DFT results

Calculations on F on O's site in amorphous InGaZnO4 (cooled at 3 K/ps) (at an O site originally bonded to Ga at 1.85 Å, Zn at 1.97 Å, Zn at 2.14 Å, In at 2.21 Å) with HSE06 (remark: a learned potential made the glass; not checked against measurements; one site in one model; includes a lasting rearrangement of the glass) yield a trap depth E_c − E_t (+1/-1) of -0.84 eV.